Calculated properties

Compound, Space group, Method, Result
cubic AuIn5S8, No. 216, r²SCAN, density of states effective mass for electrons 0.10 m_0; effective density of states in the conduction band at 300 K 8.4e+17 cm⁻³; spacing of the two lowest CBs 1.28 eV; effective mass of a hole (m*h) 1.4 m_0; effective hole mass for density of states calculations 8.5 m_0; effective valence band density of states (300 K) 6.2e+20 cm⁻³
rhombohedral AgCa2Cl6Tl, No. 146, r2SCAN+rVV10 shifted to the HSE06 gap, RI at 589 nm (polarization ⊥ c) 1.85; RI at 589 nm (along c) 1.82
La2Pd3PtIn2, P3m1, r²SCAN, hyperbolic spectral bandwidth Δ(ħω) 0.00 eV; mean interband ε″ (800–2500 nm) 31
orthorhombic Ba14PdSr, No. 38, r²SCAN, nearest-neighbour bond length d(Ba–Pd) 3.29 Å; closest Ba–Ba contact distance 4.02 Å; nearest-neighbour bond length d(Ba–Sr) 4.17 Å